AlGaP₂ (aluminum gallium phosphide) (P4̄m2), superlattice with a 3 + 3 repeat; revPBE; hole eff. mass (directional harmonic avg.) 0.280 m_0
HfZrSiGeO₈ (I4̄), superlattice with a 1 + 1 repeat; DFT (PBEsol) (remark: doubtful); hole eff. mass (directional harmonic avg.) 1.452 m_0
Ga₂Al₂Se₃S₃ (P1), superlattice with a 1 + 1 repeat; DFT (PBE); hole eff. mass (directional harmonic avg.) 0.777 m_0
BaSrCa₂N₂Cl₂ (R3m), superlattice with a 1 + 1 repeat; DFT (PBE) (remark: doubtful); hole eff. mass (directional harmonic avg.) 3.955 m_0
AlBNAs (P3m1); mBJ; hole eff. mass (directional harmonic avg.) 0.332 m_0
Al₃Ga₃P₂As₄ (P4̄m2), superlattice with a 1 + 1 repeat; DFT (PBE); hole eff. mass (directional harmonic avg.) 0.182 m_0
AlGaN₂ (aluminum gallium nitride) (P3m1), superlattice with a 2 + 2 repeat; DFT (PBE); hole eff. mass (directional harmonic avg.) 0.616 m_0
Ba₂TiSnO₆ (barium titanium tin oxide) (P4/mmm); DFT (PBEsol) (remark: doubtful); hole eff. mass (directional harmonic avg.) 1.100 m_0
ZnCdTe₂ (zinc cadmium telluride) (P4̄m2); BLYP; hole eff. mass (directional harmonic avg.) 0.164 m_0
Al3PAs2 (I-4m2); PBE+D3; hole eff. mass (directional harmonic avg.) 0.266 m_0
HgZnSSe (P3m1); SCAN; hole eff. mass (directional harmonic avg.) 0.168 m_0
CdZnSe2 (P-4m2); DFT (PBEsol); hole eff. mass (directional harmonic avg.) 0.187 m_0
omeiite (OsAs2) (Pnnm); r2SCAN meta-GGA; hole eff. mass (directional harmonic avg.) 1.075 m_0
3C-AlN; DFT (PBEsol) (remark: doubtful); hole eff. mass (directional harmonic avg.) 0.646 m_0
PdBrCl (P2/c), superlattice with a 2 + 2 repeat; DFT (PBE) (remark: doubtful); hole eff. mass (directional harmonic avg.) 2.963 m_0
LiScSeS (P-6m2), 1 + 1 superlattice; DFT-LDA; hole eff. mass (directional harmonic avg.) 0.635 m_0